| Compound | Symmetry | Case | Theory | Slab IP (E_vac minus highest occupied eigenvalue) [eV] | Scalar surface stress ½ Tr f (positive if tensile) [N/m] |
|---|---|---|---|---|---|
| CeBS3 | Pna21 | (110) surface, ending in B over 2 S | r²SCAN | 5.30 | 0.4 |
| CeMnAsO(101) | P4/nmm | Ce-terminated, with MnO beneath | r²SCAN | 2.13 | 0.2 |